formula; system; method; remark; result
hydroxylated hexagonal La2O3(0001) (rearranged, surface OH) with 1.7 HF/nm² adsorbed; reaction HF(g) → HF(surface, split or whole), surface unit cell of 1.20 nm²; r²SCAN+rVV10; "not checked against measurements; a rebuilt layer, which a real surface needn't reach"; "mean reaction energy between zero coverage and this coverage -1.99 eV; interval-averaged reaction energy (coverage from 0.8/nm² to the current coverage) -1.89 eV"
initially bare a-Al2O3 with 9.9 HF adsorbed per nm²; reaction HF(g) → HF(surface, split or whole), surface unit cell of 1.11 nm²; RPBE//r²SCAN+rVV10; "not checked against measurements; a rebuilt layer, which a real surface needn't reach; one patch of a glass that a learned potential made; the slab may be too thin"; "mean reaction energy between zero coverage and this coverage -1.10 eV; interval-averaged reaction energy (coverage from 7.2/nm² to the current coverage) -0.97 eV"
Si(111) terminated with 1 ML H (one per top Si atom) and loaded with 1.7 HF/nm²; reaction HF(g) → HF(surface, split or whole), surface unit cell of 1.15 nm²; RPBE//r²SCAN+rVV10; "r2SCAN+rVV10 missed its lab check on metals; a rebuilt layer, which a real surface needn't reach"; "mean reaction energy between zero coverage and this coverage -0.54 eV; interval-averaged reaction energy (coverage from 0.9/nm² to the current coverage) -0.90 eV"
O-adsorbed Al(100) (θ = 3.1 O/nm², initially adsorbate-free surface); reaction H2O(g) → O(surface) + H2(g), surface unit cell of 1.27 nm²; RPBE//r²SCAN+rVV10; "r2SCAN+rVV10 missed its lab check; a rebuilt layer, which a real surface needn't reach"; mean reaction energy between zero coverage and this coverage -1.68 eV
S-substituted monoclinic HfO2(-111) (6.9 O/nm² replaced, initially bare surface); reaction O(surface) + 1/2 S2(g) → S(surface) + 1/2 O2(g), surface unit cell of 1.31 nm²; RPBE//r²SCAN+rVV10; "not checked against measurements; a rebuilt layer, which a real surface needn't reach"; mean reaction energy between zero coverage and this coverage 1.91 eV
Si0.5Ge0.5(100)-(2×1) with one H per dimer atom, at an adsorbed HCl amount of 4.9 nm⁻²; reaction HCl(g) → HCl(surface, split or whole), surface unit cell of 1.23 nm²; rev-vdW-DF2//r²SCAN+rVV10; "r2SCAN+rVV10 missed its lab check on metals; a rebuilt layer, which a real surface needn't reach; one random arrangement of the alloy"; "mean reaction energy between zero coverage and this coverage -0.74 eV; interval-averaged reaction energy (coverage from 3.3/nm² to the current coverage) -0.70 eV"
anatase TiO2(001) bearing 4.7 terminal OH groups per nm², after uptake of 3.1 HCl per nm²; reaction HCl(g) → HCl(surface, split or whole), surface unit cell of 1.28 nm²; RPBE//r²SCAN+rVV10; not checked against measurements; "mean reaction energy between zero coverage and this coverage -0.32 eV; interval-averaged reaction energy (coverage from 1.6/nm² to the current coverage) -0.31 eV"
S-adsorbed Mo(110) (θ = 1.2 S/nm², initially adsorbate-free surface); reaction 1/2 S2(g) → S(surface), surface unit cell of 0.84 nm²; RPBE//r²SCAN+rVV10; r2SCAN+rVV10 missed its lab check; mean reaction energy between zero coverage and this coverage -3.28 eV
AlN(10-10), with one NH2 on each top Al and one H on each top N, after replacing 1.1 NH2 per nm² by Cl; reaction NH2(surface) + HCl(g) → Cl(surface) + NH3(g), surface unit cell of 0.93 nm²; rev-vdW-DF2//r²SCAN+rVV10; not checked against measurements; mean reaction energy between zero coverage and this coverage -0.99 eV
Cl-adsorbed Cu(111) (θ = 18.2 Cl/nm², initially adsorbate-free surface); reaction HCl(g) → Cl(surface) + 1/2 H2(g), surface unit cell of 0.66 nm²; rev-vdW-DF2//r²SCAN+rVV10; "r2SCAN+rVV10 missed its lab check; a rebuilt layer, which a real surface needn't reach; r2SCAN+rVV10's magnetism here may be an artefact"; mean reaction energy between zero coverage and this coverage -0.44 eV
rearranged NH2/NH-terminated amorphous Si3N4 after replacement of 3.4 NH2/nm² with Cl; reaction NH2(surface) + HCl(g) → Cl(surface) + NH3(g), surface unit cell of 1.16 nm²; HSE06//r²SCAN+rVV10; "not checked against measurements; a rebuilt layer, which a real surface needn't reach; its edge-sharing tetrahedra may be unusually reactive; one patch of a glass that a learned potential made"; "mean reaction energy between zero coverage and this coverage -0.36 eV; interval-averaged reaction energy (coverage from 2.6/nm² to the current coverage) -0.18 eV"
initially unpassivated RuAl(110) with iodine adsorbed to an areal density of 1.0 atoms/nm²; reaction I(g) → I(surface), surface unit cell of 1.00 nm²; r²SCAN+rVV10; "this method missed its lab check; its electronic state is in doubt; r2SCAN+rVV10's magnetism here may be an artefact"; mean reaction energy between zero coverage and this coverage -3.36 eV
initially clean Ge(100)-p(2×2) with buckled dimers after adsorption of 9.4 N atoms per nm²; reaction 1/2 N2(g) → N(surface), surface unit cell of 1.28 nm²; HSE06//r²SCAN+rVV10; "r2SCAN+rVV10 missed its lab check on metals; a rebuilt layer, which a real surface needn't reach"; "mean reaction energy between zero coverage and this coverage 0.26 eV; interval-averaged reaction energy (coverage from 6.2/nm² to the current coverage) 0.14 eV"